Simulation summary

At the PBE+D3(BJ) level, the point defect Nb_Mo in trigonal MoWS₃Se (space group P3m1) (on 1 of 4 sublattice sites) shows a ΔE_sub of -0.4 eV.